Calculated properties

GeNbRu3Si2Ta2 (space group Amm2) / PET-MAD-S 1.6 (machine-learned potential) (remark: doubtful: the cell and its end members may not have kept one structure) / ΔH_mix relative to Ta3Ru3GeSi2 (P-62m) and Nb3Ru3GeSi2 (P-62m): -0.219 meV per atom